First-principles data

Crystal  Case  Theory  Remark  Result
cyclo[C(CH2CH3)CH2CH2CHCH](ads) on Ir(100)  -  rev-vdW-DF2  -  net Bader charge on the adsorbate -0.11 e; work function change on adsorption (one adsorbate per 1.19 nm²) -0.98 eV; highest harmonic wavenumber of the adsorbate 3006 cm-1
C2H5 adsorbed on Mo(110) precovered with 2.9 (CH3)3CN per nm²  1.75 nm² cell  rev-vdW-DF2  -  net Bader charge on the adsorbate -0.52 e; work function change on adsorption -0.16 eV; highest harmonic wavenumber of the adsorbate 3023 cm-1
CH2CHCCH2 adsorbed on Rh(211) precovered with 5.6 O per nm²  1.07 nm² cell  rev-vdW-DF2  the layer rearranges into a higher form than its reference, and a lower one may exist; the search may have missed a lower arrangement of the layer  net Bader charge on the adsorbate -0.20 e; work function change on adsorption -0.42 eV; highest harmonic wavenumber of the adsorbate 3044 cm-1
NH3 adsorbate on Ru(10-15) predosed with 1.2 dmbd per square nanometre  1.69 nm² cell, dmbd: 2,3-dimethylbutadiene  rev-vdW-DF2  -  net Bader charge on the adsorbate 0.11 e; work function change on adsorption -0.33 eV; highest harmonic wavenumber of the adsorbate 3437 cm-1